Calculated properties

crystal  space group  case  theory  remark  result
am-InGaZnO4  -  O atom (bonded to 1 In, 1 Ga and 1 Zn; 3.83 Å from the defect) at interstitial H (charge -1; as H on metal; nearest metals In at 1.9 Å, In at 2.0 Å, Ga at 3.2 Å, Ga at 3.3 Å and Ga at 3.4 Å)  LAK on r2SCAN geometries  such values missed their lab check; a learned potential made the glass; usually not the lowest form at this charge; includes a lasting rearrangement of the glass; the sign means little, as η is near 1  ¹⁷O QCC (C_Q) -4.60 MHz
ordered Hf0.5Zr0.5O2  Pc  O interstitial (O_i), polar orthorhombic phase, Hf and Zr in alternate (001) planes, charge +1, spin 1/2, about C1 symmetry, nucleus: O with 1 O at 1.31 Å, 2 Zr at 2.15 to 2.22 Å and 1 Hf at 2.86 Å, part of the defect, 1.31 Å from the atom with the most spin  HSE  this charge is never the stable one  Fermi contact hyperfine coupling a_iso of ¹⁷O -32.0 MHz; axial component of the ¹⁷O hyperfine tensor, (A∥ − A_iso)/2 -66.6 MHz; CQ(¹⁷O) -14.4 MHz; EFG asymmetry (Vxx − Vyy)/Vzz 0.68; spin-up minus spin-down electron count in the atom's Voronoi cell 0.364 electrons; PAW-sphere s spin population of the atom 0.006 electrons
Ag in place of one Pd atom 3.9 Å below the Pd(100) surface  -  -  RPBE on rescaled rev-vdW-DF2 geometries  the same calculation in rev-vdW-DF2 missed its lab check on pure metals  Ag_Pd defect formation energy with chemical potentials from solid Ag and solid Pd -0.02 eV
reaction IrO2F2(g) + e⁻ → IrO2F⁺(g) + F⁻(g) + e⁻  -  -  B2GP-PLYP-D3(BJ)//ωB97X-D3(BJ)  not checked against measurements; spin-contaminated  thermochemical threshold Eth(0 K) 9.66 eV
monoclinic HfO2  P21/c  Cr on Hf's site, net spin 2 μB at charge +2 and 1 μB at charge +1  DD-r2SCAN  the same atoms are lower as another defect; such values missed their lab check  classical (Franck-Condon) emission energy for radiative electron capture at charge +2 4.68 eV
the reaction cyclo[CCHCHCHCH]* → CHCHCHCHC* on Si-terminated ZrSi2(021) (axes c < a < b)  -  -  harmonic transition-state theory on rev-vdW-DF2  this method missed its lab check on barriers  log10 of the forward rate constant in s⁻¹ at 200 °C 4.4; log10 of the forward rate constant in s⁻¹ at 300 °C 6.0; log10 of the forward rate constant in s⁻¹ at 400 °C 7.2; log10(k_rev/s⁻¹) at 300 °C 7.8
wurtzite ZnO(0001) film sandwiched between two Pd(111) electrodes under short-circuit boundary conditions  -  8 cation planes thick, fcc Pd strained to fit the film, abrupt single-domain model, at the interface that the polarization points toward  r2SCAN+rVV10  not checked against measurements  density of atomic contacts across the interface between film-side Zn and electrode-side Pd 25.9 per nm²; smallest interatomic separation between film-side Zn and electrode-side Pd 2.51 angstrom; mean interfacial bond length between film Zn and electrode Pd 2.67 angstrom
gas-phase DEA reaction CoOF + e⁻ → CoF + O⁻  -  -  CCSD(T)//ωB97X-D3(BJ)  not checked against measurements; some of this molecule's thresholds have a large triples correction; a ground state's spin is unsure  thermochemical threshold Eth(0 K) 3.35 eV